r²SCAN ΔSCF gives Sn_Hf–Nb_Hf in m-hafnium(IV) oxide (charge +1, atom: Sn with 7 O at 2.02 to 2.52 Å, part of the defect) (remark: such values missed their lab check, which had only other elements) a Sn 3d core-level shift with respect to Sn_Hf in the 0 charge state of 0.18 eV, an initial-state contribution to the Sn 3d core-level shift relative to substitutional Sn on the Hf site in charge state 0 of 0.18 eV and a final-state component of the Sn 3d CLS (vs. Sn_Hf with q = 0) of 0.00 eV.
PBEsol ΔSCF on r²SCAN geometries gives Sn_Ga–B_Ga in zincblende gallium monoarsenide (charge +1, atom: Sn with 4 As at 2.59 to 2.63 Å, part of the defect) (remark: such values missed their lab check, which had only other elements; one k-point can split like atoms by about 0.3 eV) a Sn 3d core-level shift with respect to Sn_Ga in the +1 charge state of -0.01 eV.